Simulation summary

Crystal, Space group, System, Functional, Result
AlB2N3, P-6m2, -, PBE+D3(BJ), volume per atom 10.7 Å³/atom
cubic perovskite SrTiO3, -, "biaxial ε∥ = -1.6%, (001) plane", PET-OMat-S (machine-learned potential), strain energy per atom 7.178 meV atom⁻¹; average in-plane stress (σxx + σyy)/2 (tensile > 0) -6.026 GPa